DFT results

1L-GaS on a Ga(010) electrode by r2SCAN+rVV10 → change of vacuum level on adding the sheet -0.064 eV
monolayer WS2 on Cu(110) by r2SCAN+rVV10 → change of vacuum level on adding the sheet -0.048 eV
monolayer InSe on Re(0001) by r2SCAN+rVV10 (remark: the sheet didn't stay whole) → change of vacuum level on adding the sheet -0.271 eV
1L-arsenene on a Mg(101̄0) electrode by r2SCAN+rVV10 → change of vacuum level on adding the sheet 0.410 eV
1L-PtSe₂ on an Al(111) electrode by r2SCAN+rVV10 → change of vacuum level on adding the sheet 0.676 eV
1L-WSe₂ on an Ag(110) electrode by r2SCAN+rVV10 → change of vacuum level on adding the sheet -0.212 eV
1L-ZrSe₃ on a Sb(011̄2) electrode by r2SCAN+rVV10 (remark: the sheet didn't stay whole) → change of vacuum level on adding the sheet 0.990 eV
1L-BiOI on a 1T-TaSe₂ electrode by r2SCAN+rVV10 → change of vacuum level on adding the sheet -0.076 eV
1L-h-BN on a Ga(010) electrode by r2SCAN+rVV10 → change of vacuum level on adding the sheet -0.359 eV
1L-PdSe₂ on an IrTe₂ electrode by r2SCAN+rVV10 → change of vacuum level on adding the sheet 0.002 eV
1L-MoTe₂ on a MoSi₂(110) electrode by r2SCAN+rVV10 → change of vacuum level on adding the sheet -0.055 eV
1L-PtTe₂ on a Pd(110) electrode by r2SCAN+rVV10 → change of vacuum level on adding the sheet -0.151 eV
1L-GaSe on an Al(111) electrode by r2SCAN+rVV10 → change of vacuum level on adding the sheet -0.041 eV